First-principles data

- Li2Fe3N3 in Cm: DFT-r2SCAN max. atomic moment 3.14 Bohr magnetons, FM stabilisation energy against the most favourable competing order -331.1 meV per magnetic atom
- CaAuGaO4 in C2/c: DFT-r2SCAN calculated smallest valence-to-conduction band separation at the same k-point 2.03 eV
- Cm6NiAs2 in P-62m: DFT-r2SCAN bulk modulus K 65 GPa
- Fe2OsAl in P4_2/mmc: DFT-r2SCAN shear modulus of elasticity 89 GPa, elastic modulus (E) 233 GPa
- Mg3VN2Se2 in Pca2_1: r2SCAN+rVV10 V/N 16 A^3/atom
- Cu2Hg2SnSe5 in P1: r2SCAN+rVV10 V/N 26 A^3/atom
- SrCu3SbO5 in Pmmm: DFT-r2SCAN V/N 14 A^3/atom
- NaHg4SbTe3 in R3: r2SCAN+rVV10 net spin moment 0.0 μ_B/atom
- Ba2Ru2ZnSb4 in Pm: DFT-r2SCAN V/N 27 A^3/atom
- CaCuSn in P6_3/mmc: DFT-r2SCAN D_calc 5.46 g/cm3, energy above the convex hull of competing phases 57 meV/atom, cohesive energy per atom 3.52 eV atom⁻¹, density of states at the Fermi level 0.49 per eV per atom
- NaRu(OH)6 in R-3: r2SCAN+rVV10 D_calc 3.13 g/cm3, energy above the convex hull of competing phases 28 meV/atom, cohesive energy per atom 3.95 eV atom⁻¹
- Rb2(NH2)Cl in P2_1/m: r2SCAN+rVV10 V/N 21 A^3/atom